Calculated properties

Formula	Method	Remark	Harmonic free energy of adsorption at 10 Pa (200 °C) [eV]	Harmonic free energy of adsorption at 10 Pa (300 °C) [eV]	Harmonic free energy of adsorption at 10 Pa (400 °C) [eV]
SiH2Br2 adsorbed on Mo(110)	RPBE//rev-vdW-DF2	the same calculation in rev-vdW-DF2 missed its lab check on binding energies; some starts fell apart, so it may be short-lived	-0.40	-0.14	0.11